DFT results

At the r²SCAN molecular dynamics level, the recoil ejection of Ru from the surface of pristine Ru(0001) after an uptake of 5.3 O atoms nm⁻² (kick along the outward normal to the Ru atom, which has 9 Ru-Ru and 2 Ru-O bonds to the surface and lies 1.21 Å below the highest atom, 0.76 nm² cell at 0 K, one trajectory after a recoil of 11.19 eV) shows a force pulling the Ru atom back toward the surface at 111.2 fs of 2.44 eV/Å, a force pulling the Ru atom back toward the surface at 144.2 fs of 0.98 eV/Å and a force pulling the Ru atom back toward the surface at 186.2 fs of 0.38 eV/Å.